Computed values

- N DB with two Si back bonds near the Si3N4/Al0.25Ga0.75N interfaces on the polar faces, 4.8 Å into the amorphous Si3N4 from interface 2, the N face, (000-1), of Al0.25Ga0.75N against Si3N4, total charge 0, reaction: N-H → bare N + H on a nearby anion: HISS (remark: one path at one site in one model; not checked against measurements) energy of the initial state relative to the neutral passivated site alone 0.23 eV, energy of the transition state relative to the neutral passivated site alone 0.51 eV, energy of the final state relative to the neutral passivated site alone 0.02 eV